Calculated properties

bixbyite indium oxide (space group Ia-3, #206), Mg at the In position (Mg_In), in its lowest form at each charge / DFT-HSE06 (remark: not checked against measurements) / ΔE_form at ε_vol = -1.5% (hydrostatic), q = -1, EF at VBM: -64 meV / ΔE_form at ε_vol = +1.5% (hydrostatic), q = -1, EF at VBM: 55 meV / formation energy shift for q = -1 at EF = EV under -2% in-plane biaxial strain on (001), energetically preferred orientation: -129 meV / formation energy shift for q = -1 at EF = EV under +2% in-plane biaxial strain on (001), energetically preferred orientation: 36 meV / strain-induced shift in formation energy for the lowest-energy defect orientation, uniaxial stress along [110], -1% strain, q = -1, EF = E_VBM: -23 meV / strain-induced shift in formation energy for the lowest-energy defect orientation, uniaxial stress along [110], +1% strain, q = -1, EF = E_VBM: 7 meV
(-103) twin plane in monoclinic HfO2 / DFT-PBEsol (remark: from thin grains and few k-points, so it can be tenths of an eV off; the two grains' band edges are offset, which narrows the gap; a lower structure may exist; may depend on the cell's size) / highest occupied level relative to the bulk VBM: 0.16 eV / lowest empty level relative to the bulk CBM: -0.05 eV
gas-phase ion-pair formation e⁻ + TiCp2Cl → TiCp2⁺ + Cl⁻ + e⁻ / ωB97M-V//ωB97X-D3(BJ) (remark: not checked against measurements) / Eth (thermochemical, 0 K): 6.48 eV
substitutional S on the Si site at the Si-terminated CoSi2(111)/Ta-terminated WC-type TaN(0001) coincidence interface, one solute atom per 0.86 nm², matched at 7:12 surface cells, rotated by 10.9°, TaN strained by -2.2% and -2.2% / DFT-r2SCAN (remark: not checked against measurements; an idealized interface, with no sites tried inside the TaN; the conductor would break within itself first) / E_seg^FS, substitutional solute from bulk CoSi2 to the CoSi2 fracture surface (negative = bound): -2.01 eV
the reaction Ru(C6H6)(tmm)* → Ru(cyclo[CCHCHCHCHCH])(tmm)* + H* on Ru(0001), tmm: trimethylenemethane / r²SCAN+rVV10//rev-vdW-DF2 (remark: the same calculation in rev-vdW-DF2 missed its lab check) / forward barrier Ea,fwd, referenced to the adsorbed reactant: 0.69 eV / TS energy vs. gas-phase reactant: -1.40 eV
wurtzite GaN (space group P63mc), Ru on Ga's site / G0W0@r²SCAN + r²SCAN relaxation energies (remark: less sure for a partly filled d or f shell; the host's gap may be too narrow; not converged with the cell's size; not checked against measurements) / (2+/+) defect level above the top of the valence band: 0.85 eV
the reaction SiClCH3* → SiCH3* + Cl* on Si-terminated ZrSi2(021) (axes c < a < b) / r²SCAN+rVV10//rev-vdW-DF2 (remark: not checked against measurements) / reaction energy relative to isolated adsorbed species, without coadsorbate interactions: -0.78 eV
monoclinic IGZO (space group P2/m, #10), oxygen–gallium divacancy (Vac_O–Vac_Ga), Ga and Zn ordered in rows, charge 0, spin 1/2, on the O site with 2 Ga and 2 Zn at a mean 1.99 Å, about C1 symmetry / DD-PBE0 on HSE06 geometries / total gallium spin population: -0.01 electrons / total indium spin population: 0.00 electrons / total oxygen spin population: 0.99 electrons / total zinc spin population: 0.02 electrons
the aqueous cleavage of the Si-N bond of Si(OH)3-NHSiF3 (a cluster model of silicon nitride) by HF2⁻, 3 further explicit waters, etchant at 1 mol/L, associative path / ωB97M-V/C-PCM//B3LYP-D4 (remark: this method missed its lab check; a lower path may exist; ωB97M-V's Si-N barriers are far below those from measured etch rates) / ΔG‡(25 °C, largest rise from reactants or any earlier minimum): 76.8 kJ/mol / base-10 logarithm of the per-bond Eyring rate in s⁻¹ at 25 °C and an etchant concentration of 1 mol L⁻¹: -0.7
gas-phase reaction Ag(hfac)(PMe3) → Ag(hfac) + PMe3, hfac: hexafluoroacetylacetonato / a collision-limit estimate on r²SCAN-D4//PBE0-D3(BJ) (remark: not checked against measurements) / log10(k∞,max/s⁻¹) at 200 °C: -3.1 / log10(k∞,max/s⁻¹) at 300 °C: 0.6 / log10(k∞,max/s⁻¹) at 400 °C: 3.2
cubic boron nitride, pair made of O at the N position and O at the N position (O_N–O_N), in its lowest form at each charge / DFT-HSE06 (remark: the pair may not be bound; not checked against measurements) / defect relaxation volume in charge state +2 at EF = E_VBM: 1.3 Å^3 / V_rel (q = +2, EF = CBM): 2.4 Å^3 / biaxial strain coefficient of the defect formation energy ((001) plane, tensile positive), lowest value over all orientations, charge state +2, Fermi energy at the valence-band edge: -54 meV/% / largest (most positive) strain derivative of the formation energy among defect orientations, (001) biaxial tension, charge state +2, Fermi level at the valence band maximum: -52 meV/% / strain sensitivity of the defect formation energy under [110] uniaxial tensile stress, signed minimum over orientations (q = +2, Fermi level at VBM): -32 meV/% / upper limit over orientations of the formation energy vs. tensile strain slope, uniaxial stress along [110], charge +2, Fermi energy at the valence band edge: -22 meV/%
methylated amorphous SiO2 as a model for SiOCH, with 2.8 Si–CH3 nm⁻² and 1.4 OH nm⁻², butanal adsorbed, 1.45 nm² cell / transition-state theory on r²SCAN+rVV10 (remark: not checked against measurements; one patch of a glass that a learned potential made; the slab may have a lower form) / kB T² d ln k_des/dT for molecular desorption at 250 °C: 0.73 eV / log10(A_des / s⁻¹) for molecular desorption at 250 °C: 17.4 / log10 of the first-order rate constant for molecular desorption in s⁻¹ at 150 °C: 8.7 / log10 of the first-order rate constant for molecular desorption in s⁻¹ at 250 °C: 10.3 / log10 of the first-order rate constant for molecular desorption in s⁻¹ at 350 °C: 11.5 / log10 of the first-order rate constant for molecular desorption in s⁻¹ at 450 °C: 12.2